Simulation summary

At the r2SCAN, on the structure from r2SCAN, of the electrons alone, at long wavelengths level, CaTa₂O₆ in P3̄1m shows a n_r2SCAN of 1.992 and a Δn (r2SCAN) of 0.331.